amorphous phase of In-Ga-Zn-O with 3:2:1 cation stoichiometry, O atom (bonded to 1 In, 1 Ga and 1 Zn; 3.02 Å from the defect) at an O vacancy holding one H (charge -1; as H on metal; the missing O was bonded to 2 In, 1 Ga and 1 Zn; nearest metals Ga at 1.6 Å, In at 2.1 Å, In at 2.2 Å, Zn at 2.9 Å and Zn at 3.0 Å)
functional: LAK on r²SCAN geometries
remark: such values missed their lab check; a learned potential made the glass; it may ionize in a larger cell; metals trap two of the electrons, and in HSE06 such forms are almost never as stable as charge +1
quadrupole coupling C_Q of ¹⁷O: 3.93 MHz

amorphous indium-zinc oxide (1:2 In:Zn), O atom (bonded to 1 In and 3 Zn; 3.19 Å from the defect) at an O vacancy holding two H (charge +2; as one H on metal and a hydroxyl; the missing O was bonded to 2 In and 2 Zn; nearest metals Zn at 1.9 Å, In at 2.4 Å, Zn at 2.7 Å, In at 2.7 Å and Zn at 3.1 Å)
functional: HSE06 on r²SCAN geometries
remark: such values missed their lab check; a learned potential made the glass
quadrupole coupling C_Q of ¹⁷O: -3.09 MHz

amorphous phase of In-Ga-Zn-O with 3:1:2 cation stoichiometry, O atom (bonded to 3 In and 1 Zn; 3.34 Å from the defect) at an O vacancy with one H 3.6 Å away (charge -1; as H on metal; the missing O was bonded to 3 In and 1 Ga; the metals nearest to the vacant site are Zn at 1.5 Å, Ga at 1.6 Å, In at 2.5 Å, Zn at 2.8 Å and Zn at 3.5 Å)
functional: LAK on r²SCAN geometries
remark: such values missed their lab check; a learned potential made the glass; it may ionize in a larger cell; metals trap two of the electrons, and in HSE06 such forms are almost never as stable as charge +1
quadrupole coupling C_Q of ¹⁷O: -3.44 MHz

amorphous phase of In-Ga-Zn-O with 2:1:3 cation stoichiometry, O atom (bonded to 2 In and 1 Ga at 1.87 to 2.15 Å), defect-free quenched configuration #5
functional: LAK on r²SCAN geometries
remark: such values missed their lab check; a learned potential made the glass
quadrupole coupling C_Q of ¹⁷O: 4.12 MHz

amorphous indium-gallium oxide (1:2 In:Ga), O atom (bonded to 3 In; 3.33 Å from the defect) at interstitial H (charge -1; as a hydroxyl; nearest metals Ga at 2.4 Å, Ga at 2.5 Å, Ga at 2.5 Å, In at 2.9 Å and Ga at 3.2 Å)
functional: r2SCAN
remark: such values missed their lab check; a learned potential made the glass; metals trap two of the electrons, and in HSE06 such forms are almost never as stable as charge +1
quadrupole coupling C_Q of ¹⁷O: 5.90 MHz
field-gradient asymmetry η: 0.55

amorphous indium-gallium oxide (1:5 In:Ga), O atom (neighbours Ga at 1.83 Å (which has 4 O), Ga at 1.97 Å (5 O), In at 2.07 Å (4 O); 2.43 Å from the defect) at an O vacancy holding one H (charge +1; as H on metal; the missing O was bonded to 1 In and 2 Ga; nearest metals Ga at 1.7 Å, In at 2.2 Å, Ga at 2.8 Å, Ga at 3.0 Å and Ga at 3.3 Å)
functional: LAK on r²SCAN geometries
remark: such values missed their lab check; a learned potential made the glass; includes a lasting rearrangement of the glass
quadrupole coupling C_Q of ¹⁷O: 5.31 MHz
field-gradient asymmetry η: 0.56

amorphous phase of In-Ga-Zn-O with 1:4:1 cation stoichiometry, O atom (bonded to 1 In and 2 Ga; 3.86 Å from the defect) at an O vacancy (charge +2; the missing O was bonded to 3 Ga; nearest metals Ga at 2.4 Å, Ga at 2.8 Å, Ga at 2.9 Å, Ga at 3.2 Å and Ga at 3.3 Å)
functional: LAK on r²SCAN geometries
remark: such values missed their lab check; a learned potential made the glass; includes a lasting rearrangement of the glass
quadrupole coupling C_Q of ¹⁷O: 3.09 MHz

amorphous Ga2O3, O atom (bonded to 3 Ga; 3.47 Å from the defect) at an O vacancy holding one H (charge +1; as H on metal; the missing O was bonded to 3 Ga; nearest metals Ga at 1.8 Å, Ga at 2.1 Å, Ga at 2.4 Å, Ga at 3.2 Å and Ga at 3.5 Å)
functional: LAK on r²SCAN geometries
remark: such values missed their lab check; a learned potential made the glass
quadrupole coupling C_Q of ¹⁷O: 4.26 MHz

amorphous gallium-zinc oxide (1:2 Ga:Zn), O atom (bonded to 2 Ga and 2 Zn; 3.94 Å from the defect) at interstitial H (charge +1; as a hydroxyl; nearest metals Ga at 2.3 Å, Zn at 2.4 Å, Ga at 2.4 Å, Ga at 2.6 Å and Zn at 2.7 Å)
functional: r2SCAN
remark: such values missed their lab check; a learned potential made the glass
quadrupole coupling C_Q of ¹⁷O: -2.52 MHz
field-gradient asymmetry η: 0.87

amorphous gallium-zinc oxide (5:1 Ga:Zn), O atom (bonded to 3 Ga; 3.31 Å from the defect) at interstitial H (charge +1; as a hydroxyl; nearest metals Ga at 2.3 Å, Ga at 2.3 Å, Ga at 2.5 Å, Ga at 3.3 Å and Ga at 3.3 Å)
functional: HSE06 on r²SCAN geometries
remark: such values missed their lab check; a learned potential made the glass
quadrupole coupling C_Q of ¹⁷O: 4.59 MHz

amorphous indium-zinc oxide (2:1 In:Zn), O atom (bonded to 3 In and 1 Zn; 3.72 Å from the defect) at interstitial H (charge +1; as a hydroxyl; nearest metals Zn at 2.4 Å, In at 2.5 Å, Zn at 2.5 Å, In at 2.9 Å and Zn at 3.1 Å)
functional: HSE06 on r²SCAN geometries
remark: such values missed their lab check; a learned potential made the glass
quadrupole coupling C_Q of ¹⁷O: -1.98 MHz

InGaZnO$_{4}$ in the amorphous state, O atom (bonded to 1 In, 2 Ga and 1 Zn; 3.23 Å from the defect) at an O vacancy with one H 2.3 Å away (charge +1; as H on metal; the missing O was bonded to 1 In, 1 Ga and 2 Zn; the metals nearest to the vacant site are Ga at 2.0 Å, Zn at 2.2 Å, Zn at 2.4 Å, In at 3.0 Å and Ga at 3.1 Å)
functional: LAK on r²SCAN geometries
remark: such values missed their lab check; a learned potential made the glass
quadrupole coupling C_Q of ¹⁷O: -2.44 MHz